formula; symmetry; case; method; ion-clamped dielectric constant passed to AMSET
Bi2ScSe4Cl; C2/m; -; perturbation theory (r2SCAN); 9.5
CsPN2; Cmce; temperature: 600, bands: hse06, carriers: holes, doping: 19; perturbation theory (r2SCAN); 3.6